Computed values

## Si, Crᵢ, charge +1, spin 5/2, about Td symmetry, nucleus: Si with 4 Si at 2.35 to 2.42 Å and 1 Cr at 2.75 Å, 2.75 Å from the atom with the most spin, mean of 6 alike
HSE06 results
remark: the isotropic part lacks core polarization
isotropic part of the ²⁹Si hyperfine tensor: 1.26 MHz
b(²⁹Si) (A∥ = a + 2b): -1.44 MHz